Within RPBE//rev-vdW-DF2, TaCp(CO)4 adsorbed on N-terminated ε-TaN(10-11) (remark: the same calculation in rev-vdW-DF2 missed its lab check on binding energies) is found to have an adsorption free energy in the harmonic approximation at 200 °C and 10 Pa of 0.32 eV, an adsorption free energy in the harmonic approximation at 300 °C and 10 Pa of 0.65 eV and an adsorption free energy in the harmonic approximation at 400 °C and 10 Pa of 0.98 eV. Within optB88-vdW//rev-vdW-DF2, CH3F adsorbed on the Al/Ru-terminated RuAl(110) surface (remark: the same calculation in rev-vdW-DF2 missed its lab check on binding energies) is found to have an adsorption free energy in the harmonic approximation at 200 °C and 10 Pa of 0.71 eV, an adsorption free energy in the harmonic approximation at 300 °C and 10 Pa of 0.90 eV and an adsorption free energy in the harmonic approximation at 400 °C and 10 Pa of 1.10 eV. Within r2SCAN+rVV10//rev-vdW-DF2, AlH2(dmap) adsorbed on Al-terminated NiAl(100) (dmap: 1-dimethylamino-2-propoxide) (remark: the same calculation in rev-vdW-DF2 missed its lab check on binding energies) is found to have an adsorption free energy in the harmonic approximation at 200 °C and 10 Pa of -2.16 eV, an adsorption free energy in the harmonic approximation at 300 °C and 10 Pa of -1.86 eV and an adsorption free energy in the harmonic approximation at 400 °C and 10 Pa of -1.56 eV. Within rev-vdW-DF2, AlClI2 adsorbed on the Al-terminated Ni2Al3(10-11) surface (remark: this method missed its lab check on binding energies) is found to have an adsorption free energy in the harmonic approximation at 200 °C and 10 Pa of -1.51 eV, an adsorption free energy in the harmonic approximation at 300 °C and 10 Pa of -1.24 eV and an adsorption free energy in the harmonic approximation at 400 °C and 10 Pa of -0.98 eV. Al(C2H5)2(dmap) adsorbed on Al/Cu-terminated θ-CuAl2(101) (dmap: 1-dimethylamino-2-propoxide) was studied in r2SCAN+rVV10//rev-vdW-DF2 (remark: the same calculation in rev-vdW-DF2 missed its lab check on binding energies), where its adsorption free energy in the harmonic approximation at 200 °C and 10 Pa equals -0.34 eV, its adsorption free energy in the harmonic approximation at 300 °C and 10 Pa equals -0.05 eV and its adsorption free energy in the harmonic approximation at 400 °C and 10 Pa equals 0.24 eV. SiCl3F adsorbed on the Co/Si-terminated CoSi2(110) surface was studied in optB88-vdW//rev-vdW-DF2 (remark: the same calculation in rev-vdW-DF2 missed its lab check on binding energies), where its adsorption free energy in the harmonic approximation at 200 °C and 10 Pa equals 0.69 eV, its adsorption free energy in the harmonic approximation at 300 °C and 10 Pa equals 0.93 eV and its adsorption free energy in the harmonic approximation at 400 °C and 10 Pa equals 1.16 eV. CH2CHCCH adsorbed on Si/Ti-terminated Ti5Si3(0001) was studied in rev-vdW-DF2 (remark: this method missed its lab check on binding energies; the program warned about an electronic state), where its adsorption free energy in the harmonic approximation at 200 °C and 10 Pa equals -3.22 eV, its adsorption free energy in the harmonic approximation at 300 °C and 10 Pa equals -2.92 eV and its adsorption free energy in the harmonic approximation at 400 °C and 10 Pa equals -2.62 eV. Within optB88-vdW//rev-vdW-DF2, HCOOH adsorbed on the Rh(100) surface (remark: the same calculation in rev-vdW-DF2 missed its lab check on binding energies) is found to have an adsorption free energy in the harmonic approximation at 200 °C and 10 Pa of 0.35 eV, an adsorption free energy in the harmonic approximation at 300 °C and 10 Pa of 0.59 eV and an adsorption free energy in the harmonic approximation at 400 °C and 10 Pa of 0.82 eV. Mo/Si-terminated tetragonal MoSi2(110) with adsorbed cyclo[CH2CH2CH2CH2CH2] was studied in r2SCAN+rVV10//rev-vdW-DF2 (remark: the same calculation in rev-vdW-DF2 missed its lab check on binding energies), where its adsorption free energy in the harmonic approximation at 200 °C and 10 Pa equals 0.51 eV, its adsorption free energy in the harmonic approximation at 300 °C and 10 Pa equals 0.75 eV and its adsorption free energy in the harmonic approximation at 400 °C and 10 Pa equals 0.98 eV. Within r2SCAN+rVV10//rev-vdW-DF2, Cu(P(CH3)3)Cp adsorbed on Cu(111) (remark: the same calculation in rev-vdW-DF2 missed its lab check on binding energies) is found to have an adsorption free energy in the harmonic approximation at 200 °C and 10 Pa of -0.87 eV, an adsorption free energy in the harmonic approximation at 300 °C and 10 Pa of -0.60 eV and an adsorption free energy in the harmonic approximation at 400 °C and 10 Pa of -0.34 eV. cyclo-CH(CH2CH3)CH2CH2CH2CH2_ads at the Ir(100) surface was studied in r2SCAN+rVV10//rev-vdW-DF2 (remark: the same calculation in rev-vdW-DF2 missed its lab check on binding energies), where its adsorption free energy in the harmonic approximation at 200 °C and 10 Pa equals 0.05 eV, its adsorption free energy in the harmonic approximation at 300 °C and 10 Pa equals 0.31 eV and its adsorption free energy in the harmonic approximation at 400 °C and 10 Pa equals 0.57 eV. Within rev-vdW-DF2, SiCl3I adsorbed on Si-terminated Mo5Si3(110) (remark: this method missed its lab check on binding energies) is found to have an adsorption free energy in the harmonic approximation at 200 °C and 10 Pa of 0.62 eV, an adsorption free energy in the harmonic approximation at 300 °C and 10 Pa of 0.87 eV and an adsorption free energy in the harmonic approximation at 400 °C and 10 Pa of 1.12 eV.